Cl-doped amorphous In-Ga-O (one Cl_O, In:Ga = 1:1), averaged over sites / HSE06 (relaxed in HSE06) (remark: a learned potential made the glass; not checked against measurements) / O vacancy filling energy relative to ½Cl₂ (q = +2 empty, q = +1 filled, EF at the CBM, negative if exothermic): -1.83 eV